Calculated properties

Crystal; Symmetry; Case; Functional; Remark; Result
scheelite-type SrMoO4; -; Ir_{Sr} center, on 1 of 4 sublattice sites; DD-RSH-CAM; -; "computed largest gap near EF 4.431 eV; computed gap between the highest occupied and lowest unoccupied levels 4.431 eV; cell spin magnetic moment 1 μB; maximum site-projected spin moment 0.661 μB"
Ga3 Pd1 Rh2 Sc3; No. 157; Pd_{Sc}^× center, 27-atom host supercell; HSE; -; electronic DOS in a window of about ±0.4 eV centered on the Fermi energy 0.447 states/eV per atom
Al3 Co1 Cu2 Li1 Sc1 Zr1; No. 6; -; SG4; doubtful: the cell and its end members may not have kept one structure; energy relative to the composition-weighted average of Sc2ZrCoCu2Al3 and Li2ZrCoCu2Al3 in their Amm2 forms 29.63 meV atom⁻¹
Cd4 Fe1 O1 Se2 Te2; No. 5; -; SCAN+rVV10; -; maximum site-projected spin moment 3.387 μB
V11Pt; Immm; (001) surface, 12.4 Å film; GGA-PBEsol; -; work function Φ 4.81 eV
ordered In0.4Ga0.6As0.4Sb0.6; No. 44; (100) facet, d_slab = 6.5 Å; GGA-PBEsol; doubtful; work function Φ 4.60 eV
F1 N1 Sr2; No. 227; -; HSE; doubtful; directional harmonic mean hole mass ⟨1/mh*⟩⁻¹ 5.152 m_e
Au2 In1 Sr1; No. 194; (10-10) facet, d_slab = 12.4 Å; r²SCAN; -; "mean nearest-neighbour distance 2.898 Å; extent of the slab's atomic coordinates along the surface normal 10.56 Å; separation of the closest pair of atoms 2.780 Å"
HfCuSi2; P4/nmm; (100) surface, 9.1 Å film; HSE; doubtful: it includes the strain energy of another functional's geometry; surface energy γ 2.16 J/m²
Ti3MoRuCo; P4mm; neutral Co-on-Ru antisite, 24-atom cell; HSEsol; -; electronic DOS in a window of about ±0.4 eV centered on the Fermi energy 0.534 states/eV per atom
ordered Mg0.5Cd0.5S; No. 33; (100) facet, d_slab = 3.5 Å; MS-PBEl; -; E_vac − E_CBM 2.82 eV
Au1 Ca3 In3 Si2; No. 189; -; r²SCAN; -; volume per atom 23.1 Å³/atom
C3 Ge1 Si5 Sn1; No. 8; -; PET-MAD-S 1.6 (machine-learned potential); -; "isotropic shear modulus μ (Hill approximation) 82.62 GPa; Young's modulus (Voigt–Reuss–Hill average) 204.1 GPa; ω_max(Γ) of the simulation cell 823.1 cm-1; energy relative to the composition-weighted average of SnGeSi8 and SnGeC8 in their Cm forms -142.3 meV atom⁻¹; Poisson's ratio (Hill) 0.235; longitudinal sound speed in the polycrystalline material 7.653 km s⁻¹"
La2 O1 S2; No. 72; Va_{O}^× center, 30-atom supercell, referenced to the pure elements; SCAN+rVV10; doubtful: it includes the strain energy of another functional's geometry; formation energy 5.77 eV
Hf2Co6B; P4/mmm; Zr substituting for Hf, 1 in 8; r²SCAN; -; energy of substitution 0.19 eV
YBi2Cu3O6; C2/m; -; GGA-PBEsol; -; volume per atom 16.3 Å³/atom